Relaxed structures from a DFT study of Y on Al's site at the perfect basal screw dislocation in AlN (P63mc)

They can include metastable forms and reference structures, such as a clean host or a free molecule. Learned potentials proposed many of the starting structures, and made any amorphous part.

The defect in the perfect supercell (Al287N288Y), relaxed in r2SCAN:
576
Lattice="16.144 -14.9349 0 16.144 14.9349 0 0 0 12.4276" pbc="T T T"
N 17.939 -12.821 0
Al 14.35 -12.462 0
N 14.35 -10.558 0
N 19.76 -10.514 0
Al 12.555 -9.971 0
Al 17.938 -9.988 0
N 12.555 -8.071 0
N 17.938 -8.075 0
N 23.319 -8.071 0
Al 8.971 -7.485 0
Al 14.346 -7.473 0
Al 19.731 -7.485 0
N 8.974 -5.586 0
N 14.35 -5.577 0
N 19.731 -5.583 0
N 25.111 -5.584 0
Al 7.181 -4.999 0
Al 12.557 -4.992 0
Al 17.938 -4.995 0
Al 23.318 -4.992 0
N 7.184 -3.098 0
N 12.559 -3.093 0
N 17.937 -3.094 0
N 23.315 -3.093 0
N 28.689 -3.097 0
Al 3.669 -2.554 0
Al 8.979 -2.507 0
Al 14.353 -2.505 0
Al 19.73 -2.505 0
Al 25.108 -2.505 0
N 3.874 -0.701 0
N 8.991 -0.608 0
N 14.355 -0.605 0
N 19.73 -0.605 0
N 25.105 -0.606 0
N 30.494 -0.608 0
Y 1.801 -0.089 -0.001
Al 7.2 -0.022 0
Al 12.563 -0.016 0
Al 17.938 -0.016 0
Al 23.313 -0.016 0
Al 28.691 -0.019 0
N 7.182 1.882 0
N 12.56 1.884 0
N 17.938 1.884 0
N 23.316 1.884 0
N 28.698 1.882 0
Al 3.617 2.536 0
Al 8.975 2.472 0
Al 14.353 2.474 0
Al 19.73 2.474 0
Al 25.109 2.472 0
N 8.971 4.372 0
N 14.352 4.375 0
N 19.731 4.373 0
N 25.112 4.372 0
Al 7.178 4.965 0
Al 12.556 4.959 0
Al 17.938 4.964 0
Al 23.319 4.959 0
N 12.553 6.857 0
N 17.938 6.865 0
N 23.323 6.857 0
Al 14.346 7.442 0
Al 8.969 7.452 0
Al 19.729 7.458 0
N 14.34 9.336 0
N 19.729 9.366 0
Al 12.55 9.937 0
Al 17.939 9.975 0
N 17.94 11.924 0
Al 14.342 12.419 0
N 17.042 9.366 1.549
N 15.244 -13.051 1.558
Al 17.026 -12.399 1.575
N 11.658 -10.561 1.553
N 17.026 -10.514 1.576
Al 15.235 -9.953 1.558
Al 20.639 -9.953 1.561
N 9.867 -8.074 1.554
N 15.24 -8.058 1.554
N 20.633 -8.059 1.559
Al 11.66 -7.483 1.554
Al 17.041 -7.485 1.552
Al 22.426 -7.477 1.554
N 6.289 -5.594 1.554
N 11.662 -5.583 1.554
N 17.041 -5.583 1.554
N 22.423 -5.579 1.553
Al 9.869 -4.996 1.554
Al 15.248 -4.993 1.554
Al 20.628 -4.993 1.553
Al 26.006 -4.995 1.554
N 4.51 -3.126 1.578
N 9.872 -3.096 1.555
N 15.249 -3.093 1.554
N 20.626 -3.094 1.553
N 26.002 -3.096 1.554
Al 6.299 -2.51 1.563
Al 11.665 -2.504 1.554
Al 17.042 -2.505 1.553
Al 22.419 -2.505 1.553
Al 27.795 -2.508 1.555
N 6.346 -0.611 1.581
N 11.67 -0.605 1.554
N 17.042 -0.605 1.553
N 22.418 -0.605 1.553
N 27.792 -0.606 1.553
Al 4.569 -0.024 1.575
Al 9.878 -0.017 1.556
Al 15.25 -0.016 1.553
Al 20.625 -0.016 1.553
Al 26 -0.017 1.552
Al 31.329 -0.024 1.606
N 4.493 1.883 1.552
N 9.871 1.883 1.555
N 15.249 1.884 1.553
N 20.626 1.884 1.553
N 26.005 1.883 1.553
Al 6.29 2.476 1.556
Al 11.664 2.472 1.554
Al 17.042 2.474 1.553
Al 22.419 2.473 1.553
Al 27.799 2.474 1.552
N 6.285 4.375 1.556
N 11.661 4.371 1.554
N 17.041 4.373 1.552
N 22.421 4.373 1.553
Al 9.867 4.962 1.553
Al 15.249 4.963 1.554
Al 20.628 4.963 1.552
Al 26.008 4.962 1.553
N 9.865 6.861 1.553
N 15.249 6.864 1.554
N 20.629 6.864 1.551
Al 11.658 7.449 1.553
Al 22.427 7.445 1.553
Al 17.042 7.458 1.55
N 11.655 9.348 1.554
Al 15.231 9.921 1.555
Al 20.64 9.921 1.565
N 15.213 11.81 1.558
Al 17.001 12.382 1.617
N 0.755 -0.699 1.786
N 17.935 -13.051 3.107
Al 14.341 -12.459 3.111
N 14.344 -10.559 3.109
N 19.731 -10.558 3.105
Al 12.551 -9.971 3.108
Al 17.94 -9.952 3.117
N 12.555 -8.072 3.108
N 17.941 -8.058 3.113
N 23.32 -8.072 3.108
Al 8.971 -7.486 3.107
Al 14.348 -7.477 3.109
Al 19.734 -7.473 3.11
N 8.975 -5.587 3.108
N 14.351 -5.579 3.109
N 19.732 -5.576 3.108
N 25.11 -5.584 3.107
Al 7.182 -5 3.109
Al 12.558 -4.993 3.107
Al 17.937 -4.993 3.107
Al 23.317 -4.993 3.107
N 7.19 -3.102 3.115
N 12.56 -3.094 3.107
N 17.937 -3.093 3.107
N 23.314 -3.094 3.107
N 28.684 -3.102 3.111
Al 3.592 -2.517 3.109
Al 8.981 -2.507 3.111
Al 14.354 -2.504 3.107
Al 19.73 -2.505 3.106
Al 25.107 -2.506 3.107
N 3.586 -0.607 3.098
N 8.995 -0.607 3.116
N 14.355 -0.605 3.107
N 19.73 -0.605 3.106
N 25.104 -0.605 3.106
N 30.434 -0.611 3.141
Al 7.21 -0.014 3.125
Al 12.563 -0.016 3.108
Al 17.938 -0.016 3.106
Al 23.313 -0.016 3.106
Al 28.664 -0.014 3.12
N 7.185 1.887 3.112
N 12.56 1.884 3.108
N 17.938 1.884 3.106
N 23.315 1.884 3.106
N 28.689 1.886 3.109
Al 3.588 2.473 3.104
Al 8.977 2.475 3.109
Al 14.353 2.473 3.106
Al 19.73 2.474 3.106
Al 25.109 2.473 3.106
N 8.973 4.374 3.108
N 14.351 4.373 3.106
N 19.731 4.374 3.106
N 25.112 4.372 3.107
Al 7.18 4.964 3.109
Al 12.557 4.96 3.107
Al 17.937 4.962 3.105
Al 23.319 4.96 3.107
N 12.554 6.859 3.107
N 17.936 6.863 3.104
N 23.321 6.859 3.108
Al 14.348 7.445 3.11
Al 19.734 7.442 3.11
Al 8.969 7.451 3.107
N 14.343 9.341 3.112
N 19.736 9.336 3.113
Al 12.55 9.935 3.109
Al 17.944 9.921 3.118
N 17.949 11.809 3.132
Al 14.33 12.425 3.115
Al 1.775 -0.023 3.174
N 15.244 -13.053 4.661
Al 17.038 -12.457 4.663
N 11.655 -10.561 4.662
N 17.04 -10.558 4.663
Al 15.245 -9.97 4.661
Al 20.63 -9.971 4.66
N 9.866 -8.074 4.661
N 15.247 -8.07 4.66
N 20.629 -8.071 4.661
Al 11.659 -7.483 4.661
Al 17.04 -7.476 4.663
Al 22.422 -7.482 4.661
N 6.282 -5.587 4.661
N 11.663 -5.584 4.661
N 17.04 -5.578 4.662
N 22.42 -5.583 4.66
Al 9.87 -4.996 4.662
Al 15.248 -4.991 4.661
Al 20.628 -4.991 4.661
Al 26.005 -4.996 4.661
N 4.492 -3.097 4.664
N 9.875 -3.097 4.663
N 15.249 -3.092 4.661
N 20.626 -3.092 4.661
N 25.999 -3.097 4.662
Al 6.286 -2.509 4.662
Al 11.667 -2.505 4.662
Al 17.042 -2.504 4.66
Al 22.418 -2.504 4.66
Al 27.791 -2.507 4.663
N 0.886 -0.612 4.705
N 6.287 -0.606 4.662
N 11.671 -0.606 4.663
N 17.043 -0.604 4.66
N 22.416 -0.605 4.659
N 27.777 -0.608 4.668
Al 4.492 -0.019 4.66
Al 9.881 -0.015 4.666
Al 15.251 -0.015 4.66
Al 20.624 -0.016 4.659
Al 25.992 -0.016 4.664
Al 31.378 -0.023 4.669
N 4.487 1.883 4.659
N 9.872 1.885 4.662
N 15.249 1.884 4.66
N 20.626 1.884 4.659
N 26.002 1.884 4.661
Al 6.281 2.474 4.661
Al 11.665 2.474 4.661
Al 17.042 2.473 4.66
Al 22.419 2.472 4.66
Al 27.795 2.475 4.662
N 6.279 4.374 4.661
N 11.662 4.373 4.661
N 17.042 4.372 4.659
N 22.422 4.371 4.66
Al 9.868 4.962 4.661
Al 15.247 4.959 4.661
Al 20.629 4.958 4.661
Al 26.007 4.962 4.661
N 9.865 6.861 4.661
N 15.246 6.856 4.662
N 20.631 6.856 4.662
Al 11.658 7.449 4.661
Al 17.039 7.443 4.662
Al 22.423 7.448 4.661
N 11.654 9.347 4.662
N 17.036 9.339 4.664
Al 15.244 9.935 4.661
Al 20.632 9.937 4.663
N 15.243 11.836 4.66
Al 17.039 12.424 4.671
N 17.941 -13.045 6.214
Al 14.345 -12.463 6.214
N 14.348 -10.562 6.214
N 19.733 -10.56 6.214
Al 12.554 -9.972 6.214
Al 17.938 -9.97 6.214
N 12.557 -8.072 6.214
N 17.938 -8.07 6.214
N 23.319 -8.073 6.214
Al 8.969 -7.485 6.214
Al 14.35 -7.481 6.214
Al 19.732 -7.481 6.214
N 8.972 -5.586 6.214
N 14.352 -5.582 6.214
N 19.731 -5.581 6.214
N 25.109 -5.585 6.214
Al 7.179 -4.996 6.214
Al 12.559 -4.994 6.214
Al 17.938 -4.99 6.214
Al 23.316 -4.994 6.214
N 7.183 -3.097 6.214
N 12.563 -3.095 6.214
N 17.938 -3.091 6.214
N 23.312 -3.095 6.214
N 28.692 -3.098 6.214
Al 3.59 -2.51 6.214
Al 8.976 -2.507 6.214
Al 14.354 -2.504 6.214
Al 19.73 -2.503 6.214
Al 25.104 -2.506 6.214
N 3.593 -0.606 6.214
N 8.977 -0.605 6.214
N 14.358 -0.604 6.214
N 19.73 -0.603 6.214
N 25.096 -0.607 6.214
N 30.474 -0.609 6.213
Al 1.798 -0.011 6.214
Al 7.182 -0.016 6.214
Al 12.566 -0.015 6.214
Al 17.938 -0.015 6.214
Al 23.308 -0.016 6.214
Al 28.684 -0.018 6.214
N 7.179 1.884 6.214
N 12.561 1.884 6.214
N 17.937 1.884 6.214
N 23.313 1.884 6.214
N 28.694 1.883 6.214
Al 3.591 2.475 6.214
Al 8.973 2.474 6.214
Al 14.354 2.472 6.214
Al 19.731 2.471 6.214
Al 25.106 2.474 6.214
N 8.97 4.373 6.214
N 14.351 4.37 6.214
N 19.732 4.37 6.214
N 25.11 4.373 6.214
Al 7.176 4.963 6.214
Al 12.558 4.961 6.214
Al 17.939 4.958 6.214
Al 23.317 4.961 6.214
N 12.556 6.86 6.214
N 17.939 6.856 6.214
N 23.32 6.86 6.214
Al 14.348 7.448 6.214
Al 19.733 7.446 6.214
Al 8.968 7.451 6.214
N 14.346 9.348 6.214
N 19.734 9.345 6.214
Al 12.552 9.937 6.214
Al 17.938 9.931 6.214
N 17.942 11.827 6.214
Al 14.342 12.427 6.213
N 0.887 -0.612 7.722
N 15.244 -13.053 7.767
Al 17.038 -12.457 7.764
N 11.655 -10.561 7.766
N 17.04 -10.558 7.764
Al 15.245 -9.97 7.766
Al 20.63 -9.971 7.767
N 9.866 -8.074 7.767
N 15.247 -8.07 7.767
N 20.629 -8.071 7.766
Al 11.659 -7.483 7.766
Al 17.04 -7.476 7.765
Al 22.422 -7.482 7.767
N 6.282 -5.587 7.766
N 11.663 -5.584 7.767
N 17.04 -5.578 7.766
N 22.42 -5.583 7.767
Al 9.87 -4.996 7.766
Al 15.248 -4.991 7.766
Al 20.628 -4.991 7.766
Al 26.005 -4.996 7.766
N 4.492 -3.097 7.764
N 9.875 -3.097 7.765
N 15.249 -3.092 7.767
N 20.626 -3.092 7.767
N 25.999 -3.097 7.766
Al 6.286 -2.509 7.766
Al 11.667 -2.505 7.766
Al 17.042 -2.504 7.768
Al 22.418 -2.504 7.767
Al 27.791 -2.507 7.764
N 6.286 -0.607 7.766
N 11.671 -0.606 7.765
N 17.043 -0.604 7.768
N 22.416 -0.605 7.768
N 27.777 -0.608 7.759
Al 4.491 -0.019 7.768
Al 9.881 -0.015 7.762
Al 15.251 -0.015 7.768
Al 20.624 -0.016 7.768
Al 25.992 -0.016 7.763
Al 31.378 -0.023 7.758
N 4.487 1.883 7.769
N 9.872 1.885 7.765
N 15.249 1.884 7.768
N 20.626 1.884 7.768
N 26.002 1.884 7.766
Al 6.281 2.474 7.767
Al 11.665 2.474 7.766
Al 17.042 2.473 7.768
Al 22.419 2.472 7.768
Al 27.795 2.475 7.765
N 6.279 4.374 7.767
N 11.662 4.372 7.767
N 17.042 4.372 7.768
N 22.422 4.371 7.767
Al 9.868 4.962 7.766
Al 15.247 4.959 7.767
Al 20.628 4.958 7.767
Al 26.007 4.962 7.766
N 9.865 6.861 7.767
N 15.246 6.856 7.766
N 20.631 6.856 7.766
Al 11.658 7.449 7.766
Al 17.039 7.443 7.765
Al 22.423 7.448 7.767
N 11.654 9.347 7.766
N 17.036 9.339 7.763
Al 15.244 9.935 7.766
Al 20.632 9.937 7.765
N 15.243 11.836 7.766
Al 17.039 12.424 7.756
N 17.935 -13.051 9.321
Al 14.341 -12.459 9.316
N 14.344 -10.559 9.318
N 19.731 -10.558 9.322
Al 12.551 -9.972 9.319
Al 17.94 -9.952 9.31
N 12.555 -8.072 9.32
N 17.941 -8.058 9.315
N 23.32 -8.072 9.32
Al 8.971 -7.486 9.32
Al 14.348 -7.477 9.318
Al 19.734 -7.473 9.317
N 8.975 -5.587 9.32
N 14.351 -5.579 9.319
N 19.732 -5.576 9.319
N 25.11 -5.584 9.32
Al 7.182 -5 9.318
Al 12.558 -4.993 9.32
Al 17.937 -4.993 9.321
Al 23.317 -4.993 9.32
N 7.19 -3.102 9.313
N 12.56 -3.094 9.32
N 17.937 -3.093 9.321
N 23.314 -3.094 9.32
N 28.684 -3.102 9.316
Al 3.592 -2.517 9.319
Al 8.981 -2.507 9.317
Al 14.354 -2.504 9.321
Al 19.73 -2.505 9.321
Al 25.107 -2.506 9.32
N 3.586 -0.607 9.33
N 8.995 -0.607 9.311
N 14.355 -0.605 9.321
N 19.73 -0.605 9.321
N 25.104 -0.605 9.321
N 30.434 -0.611 9.286
Al 1.774 -0.023 9.253
Al 7.21 -0.013 9.303
Al 12.563 -0.016 9.32
Al 17.938 -0.016 9.322
Al 23.313 -0.016 9.321
Al 28.664 -0.014 9.307
N 7.185 1.887 9.316
N 12.56 1.884 9.32
N 17.938 1.884 9.321
N 23.315 1.884 9.321
N 28.689 1.886 9.318
Al 3.588 2.473 9.324
Al 8.977 2.475 9.319
Al 14.353 2.473 9.321
Al 19.73 2.474 9.322
Al 25.109 2.473 9.321
N 8.973 4.374 9.319
N 14.351 4.373 9.321
N 19.731 4.375 9.322
N 25.112 4.372 9.321
Al 7.18 4.964 9.319
Al 12.557 4.96 9.321
Al 17.937 4.962 9.322
Al 23.318 4.96 9.32
N 12.554 6.859 9.321
N 17.936 6.863 9.323
N 23.321 6.859 9.319
Al 14.348 7.444 9.318
Al 19.734 7.442 9.318
Al 8.969 7.451 9.32
N 14.343 9.341 9.315
N 19.736 9.336 9.315
Al 12.55 9.935 9.319
Al 17.944 9.921 9.309
N 17.95 11.809 9.295
Al 14.33 12.425 9.312
N 0.755 -0.699 10.641
N 6.346 -0.611 10.847
Al 31.329 -0.024 10.821
Al 17.001 12.382 10.81
N 15.244 -13.052 10.869
Al 17.026 -12.399 10.852
N 11.658 -10.561 10.874
N 17.026 -10.514 10.851
Al 15.235 -9.953 10.87
Al 20.639 -9.953 10.867
N 9.867 -8.074 10.874
N 15.24 -8.058 10.874
N 20.633 -8.059 10.868
Al 11.66 -7.483 10.874
Al 17.041 -7.485 10.875
Al 22.426 -7.477 10.873
N 6.289 -5.594 10.873
N 11.662 -5.583 10.874
N 17.041 -5.583 10.874
N 22.423 -5.579 10.874
Al 9.869 -4.996 10.874
Al 15.248 -4.993 10.874
Al 20.628 -4.994 10.875
Al 26.006 -4.995 10.873
N 4.51 -3.126 10.85
N 9.872 -3.096 10.873
N 15.249 -3.093 10.874
N 20.626 -3.094 10.874
N 26.002 -3.096 10.874
Al 6.299 -2.51 10.865
Al 11.665 -2.504 10.874
Al 17.042 -2.505 10.874
Al 22.419 -2.505 10.874
Al 27.795 -2.508 10.872
N 11.67 -0.605 10.873
N 17.042 -0.605 10.874
N 22.418 -0.605 10.874
N 27.792 -0.606 10.874
Al 4.569 -0.024 10.853
Al 9.878 -0.017 10.872
Al 15.25 -0.016 10.875
Al 20.625 -0.016 10.874
Al 26 -0.017 10.875
N 4.492 1.883 10.877
N 9.871 1.883 10.873
N 15.249 1.884 10.874
N 20.626 1.884 10.874
N 26.005 1.883 10.874
Al 6.29 2.476 10.872
Al 11.664 2.472 10.874
Al 17.042 2.474 10.875
Al 22.419 2.473 10.874
Al 27.799 2.474 10.875
N 6.285 4.375 10.872
N 11.661 4.371 10.874
N 17.041 4.373 10.875
N 22.421 4.373 10.874
Al 9.867 4.962 10.874
Al 15.249 4.963 10.874
Al 20.628 4.963 10.876
Al 26.008 4.962 10.874
N 9.865 6.861 10.874
N 15.249 6.864 10.873
N 20.629 6.864 10.877
Al 11.658 7.449 10.874
Al 22.427 7.445 10.874
Al 17.042 7.458 10.877
N 11.655 9.348 10.874
N 17.042 9.366 10.879
Al 15.231 9.921 10.873
Al 20.64 9.921 10.862
N 15.213 11.809 10.869
